Simulation summary

crystal & space group & system & functional & remark & result \\
\hline
tungsten molybdenum rhenium carbide (WMoRe$_{4}$C$_{4}$) & P$\bar{6}$m2 & (10$\bar{1}$1)-oriented surface & r2SCAN & - & γ$_{surf}$ 3.67 J/m^2 \\
iron osmium oxide (FeOsO$_{4}$) & P$\bar{4}$2$_{1}$m & - & r2SCAN+U & - & heat of formation -1.43 eV per atom \\
BiS2 & P21/c & - & r2SCAN+rVV10 & - & mean atomic volume 23.6 Å³ per atom \\
MnFeGe2 & Imm2 & - & r2SCAN & - & mean atomic volume 14.8 Å³ per atom \\
sodium indium selenide (NaInSe$_{2}$) & R$\bar{3}$m & - & r2SCAN+rVV10 & - & crystal density 5.19 g/cm³; energy relative to the most stable decomposition products -63 meV/atom; cohesion energy 3.31 eV per atom \\
Ag3Zn & Fm-3m & no spin & r2SCAN+rVV10 & - & computed E$_{g}$ 0.00 eV \\
barium manganese tantalum oxide (BaMnTaO$_{5}$) & C2/m & - & r2SCAN+U & - & crystal density 7.06 g/cm³; energy relative to the most stable decomposition products 53 meV/atom \\
yttrium bismuth hafnium oxide (YBiHfO$_{5}$) & Pna2$_{1}$ & - & r2SCAN+rVV10 & - & computed E$_{g}$ 3.18 eV \\
hexagonal ScRuSi & - & - & r2SCAN & - & net magnetic moment μ 0.00 μB/atom \\
GeIr$_{2}$O$_{6}$ & C2 & NM calculation & r2SCAN & - & crystal density 9.74 g/cm³; cohesion energy 4.90 eV per atom; electronic density of states at the Fermi level N(E$_{F}$) 0.586 per eV per atom \\
bismuth magnesium oxide (Bi$_{2}$Mg$_{3}$O$_{7}$) & P$\bar{1}$ & NM calculation & r2SCAN+rVV10 & - & crystal density 6.92 g/cm³; cohesion energy 4.60 eV per atom \\
nickel zirconium oxide (NiZr$_{2}$O$_{5}$) & P2$_{1}$/c & - & r2SCAN+U & - & crystal density 5.85 g/cm³; energy relative to the most stable decomposition products 69 meV/atom \\
ScAsS & Pnma & (001) surface & r2SCAN & - & workfunction 4.91 eV \\
Ni3Mn2NbO8 & C2/m & - & r2SCAN+U & - & crystal density 5.42 g/cm³; energy relative to the most stable decomposition products 93 meV/atom; electronic density of states at the Fermi level N(E$_{F}$) 0.17 per eV per atom \\
Li$_{2}$Hf$_{2}$IrPtAlSn & Cc & (11$\bar{1}$)-oriented surface & r2SCAN & may be polar & γ$_{surf}$ 1.75 J/m^2 \\
SiB$_{2}$CS$_{2}$ & R3m & - & r2SCAN+rVV10 & - & net magnetic moment μ 0.00 μB/atom \\
Nb$_{3}$W$_{3}$Mn$_{7}$ intermetallic & R3m & double counting: fixed, bands: r2scan, kelvin: 600 & r2SCAN+DMFT at 600 K with a fixed double counting, paramagnetic & - & DMFT spectral gap in the paramagnetic state 0.0 eV; largest screened local moment along one axis from paramagnetic DMFT 0.68 μ_B; largest DMFT instantaneous local moment m$_{inst}$ along the spin quantisation axis 2.20 μ_B \\
Fe3Sn7 & Im-3m & - & r2SCAN & - & crystal density 7.90 g/cm³; energy relative to the most stable decomposition products 228 meV/atom; cohesion energy 3.45 eV per atom; electronic density of states at the Fermi level N(E$_{F}$) 0.62 per eV per atom \\
nickel molybdenum nitride (Ni$_{2}$Mo$_{6}$N$_{9}$) & P6$_{3}$/mcm & double counting: fixed, bands: r2scan, kelvin: 600 & r2SCAN+DMFT at 600 K with a fixed double counting, paramagnetic & - & DMFT spectral gap in the paramagnetic state 0.0 eV; largest screened local moment along one axis from paramagnetic DMFT 1.13 μ_B; largest DMFT instantaneous local moment m$_{inst}$ along the spin quantisation axis 1.68 μ_B \\
GaCrGeS5 & Pmn21 & - & r2SCAN+rVV10 & - & mean atomic volume 21.8 Å³ per atom \\
yttrium bismuth iridium selenide (YBiIrSe$_{5}$) & P$\bar{3}$m1 & - & r2SCAN+rVV10 & - & net magnetic moment μ 0.00 μB/atom \\
C2OF6 & C2 & - & QSGW with the vertex & - & quasiparticle band gap from QSGW including vertex corrections 15.08 eV; vertex-corrected QSGW direct band gap 15.10 eV \\
nickel vanadium antimonide (Ni$_{2}$VSb) & P6$_{3}$/mmc & double counting: fixed, bands: r2scan, kelvin: 600 & r2SCAN+DMFT at 600 K with a fixed double counting & - & percentage of magnetic-ion-derived states at the poorer edge of the DMFT gap E$_{g}$, reported as 0 if E$_{g}$ is zero or set by a wide band 0.00 % \\
hafnium niobium carbide (Hf$_{5}$NbC$_{6}$) & C2/m & - & r2SCAN+DMFT at 600 K with a fixed double counting, paramagnetic & - & DMFT spectral gap in the paramagnetic state 0.0 eV; mass enhancement m*/m from DFT+DMFT 1.01; Sommerfeld parameter γ per f.u. in dynamical mean-field theory (DMFT) 5.0 mJ/(mol K²); largest DMFT instantaneous local moment m$_{inst}$ along the spin quantisation axis 1.63 μ_B; largest screened local moment along one axis from paramagnetic DMFT 0.00 μ_B \\